First-principles data

[scalar-relativistic r²SCAN] an isolated pair of neutral Cl and Au atoms, lowest electronic state found, head-on collision, by centre-of-mass energy (remark: not checked against measurements): internuclear separation at closest approach for E = 1000 eV = 0.609 angstrom, internuclear separation at closest approach for E = 3000 eV = 0.428 angstrom
[RPBE on rescaled r²SCAN geometries] NiSi2 (Fm-3m), free-standing 0.63 nm diameter [110] nanowire, 9 atoms per repeat, as Ni3Si6 (remark: not checked against measurements): energy ΔE above the bulk crystalline phase (T = 0 K) = 0.690 eV atom⁻¹, excess energy normalized by the nominal surface area at 0 K = 1.29 J m-2
[ωB97M-V/SMD//B3LYP-D4] the fifth transition state in the aqueous cleavage of the Si-N bond of Si(NH2)2F-NHSiH3 (a cluster model of silicon nitride) by HF2⁻, 1 further explicit water, etchant at 1 mol/L, associative path; at this point: H transfer: Wiberg bond index of the Si–N bond to the leaving group = 0.36, q_IAO(central Si) = 1.86 e, IAO charge on the leaving N = -0.95 e
[rev-vdW-DF2] adsorbed SiHCl on the Si-terminated (011) surface of MnP-type RhSi (axis convention b < a < c): shortest Si-Rh distance (adsorbate Si, surface Rh) = 2.33 angstrom, Si–H bond distance in the adsorbate = 1.50 angstrom, Si–Cl bond distance in the adsorbate = 2.10 angstrom
[ωB97M-V//r²SCAN+rVV10] non-crystalline SiO2 with 4.1 surface OH groups per square nanometer, reaction O-H* + RuCpEt(CO)2 → O-Ru(C5H5)(CO)2* + C2H6 (RuCpEt(CO)2 = dicarbonyl(cyclopentadienyl)(ethyl)ruthenium) at a full inhibitor layer of (dimethylamino)trimethylsilane (bound by SiMe3(NMe2) + H* → SiC3H9* + C2H7N; 2.8 per nm²), 1.45 nm² cell (remark: not checked against measurements; from a constrained structure, not a true saddle; one patch of a glass that a learned potential made; the slab has a lower form): saddle-point energy relative to the isolated reactants = 2.95 eV, barrier height measured from the adsorbed state = 3.66 eV, E_TS(inhibited) − E_TS(uninhibited), each at its best site = 2.89 eV
[rev-vdW-DF2//r²SCAN+rVV10] adsorbate-free CaO(100), reaction Ca(Me2amd)* + H(Me2amd)(g) → Ca(Me2amd)2* + H* (on O) (Me2amd = N,N'-dimethylacetamidinate) at a top Ca atom (originally bonded to 5 O), 1.37 nm² cell (remark: not checked against measurements; a state may be metastable): reaction energy ΔE for taking up the ligand = -1.03 eV
[HSE06//r²SCAN+rVV10] fluorinated monoclinic-phase ZrO2(001), 7.5 bridging F per nm², after adsorbing 0.9 HF per nm², removal of one surface atom as ZrF4(g), 1.07 nm² cell (remark: not checked against measurements; an upper bound): removal energy at the easiest site found, with any ligands taken from the surface = 3.96 eV
[HSE06 ΔSCF on r²SCAN+rVV10 geometries] bare Si(100), with buckled dimers (p(2×2)), Ga atom (bonded to 3 C, and to Si of the surface) of intact adsorbed GaMe3, coverage 0.85 per nm² (remark: its lab check passed, but had no case like this; its calibration, in a metal, may not carry over; at best metastable, as a reacted form is lower): Ga 2p3/2 XPS binding energy referred to the vacuum level of the surface before adsorption and calibrated to a single measured peak = 1120.09 eV
[RPBE//rev-vdW-DF2] *CH3CH2I → *CH3CHI + *H over Cu(111): transition-state energy relative to the gas-phase reactant = 1.96 eV
[scalar-relativistic r²SCAN] free pair of neutral oxygen and thallium atoms, lowest electronic state found, relative to the separate atoms (remark: not checked against measurements; lacks spin-orbit coupling, which matters here): V(r = 1.4 Å) = 6.626 eV, V(r = 1.5 Å) = 2.102 eV, V(r = 1.6 Å) = -0.573 eV, V(r = 1.8 Å) = -2.876 eV
[PBEsol] wz-Al0.67Sc0.33N with a cation-site Y concentration of 16.7%, (0001) film at +3% biaxial strain, one quasi-random Al24Sc16Y8N48 cell, single domain (remark: the same calculation in r2SCAN+rVV10 missed its lab check): d33,eff of a clamped film along the film normal = 26.71 pm/V
[DD-PBE0 on HSE06 geometries] GaN, complex of a P atom occupying a N lattice site and a N vacancy, charge 0, spin 1/2, about Cs symmetry, nucleus: Ga with 4 N at 1.94 to 1.95 Å, 3.2 Å from the atom with the most spin, mean of 2 alike (remark: the isotropic part lacks core polarization): A_iso(⁶⁹Ga) = 45.7 MHz, b(⁶⁹Ga) (axial hf term, A∥ = a + 2b) = 2.20 MHz
[ωB97M-V//ωB97X-D3(BJ)] the gas-phase dissociative electron attachment e⁻ + LaCl3(OMe2) → LaCl3⁻ + Me2O (remark: not checked against measurements): minimum energy thermochemically required for the reaction at 0 K = -0.14 eV
[transition-state theory on rev-vdW-DF2//r²SCAN+rVV10] Ru (0001), bare, reaction [C4H7O]* + Ru(tmm)(CO)3 → [C4H7O]Ru(tmm)(CO)2* + CO (Ru(tmm)(CO)3 = tricarbonyl(trimethylenemethane)ruthenium) at a full inhibitor layer of butanal (bound by butanal → C4H7O* + ½ H2; 3.8 per nm²), 1.57 nm² cell, gas at 10 Pa (remark: not checked against measurements; from a constrained structure, not a true saddle; with estimated vibrations): log₁₀ of the net reaction rate per surface site (s⁻¹) at 150 °C, side reactions ignored = -25.3, log₁₀ of the net reaction rate per surface site (s⁻¹) at 250 °C, side reactions ignored = -20.7, log₁₀ of the net reaction rate per surface site (s⁻¹) at 350 °C, side reactions ignored = -17.5
[harmonic transition-state theory on RPBE//rev-vdW-DF2] CH3CH2CH* → CH3CH2C* + H* on the Al-terminated RuAl(100) surface: log10 of the forward rate constant in s⁻¹ at 200 °C = -3.7, log10 of the forward rate constant in s⁻¹ at 300 °C = -0.8, log10 of the forward rate constant in s⁻¹ at 400 °C = 1.3, log10(k_rev/s⁻¹) at 300 °C, per site at unit coverages = 5.3
[optB88-vdW//r²SCAN+rVV10] bare W(110), reaction Hf(NMe2)4 → C8H23HfN4* + H* (by C-H scission; Hf(NMe2)4 = tetrakis(dimethylamido)hafnium) at a full inhibitor layer of ethanol (bound by EtOH → C2H5O* + ½ H2; 6.7 per nm²), less one molecule per cell,, 1.48 nm² cell (remark: not checked against measurements; its electronic state is in doubt; the reference layer relaxed to a lower form): barrier height measured from the adsorbed state = 1.44 eV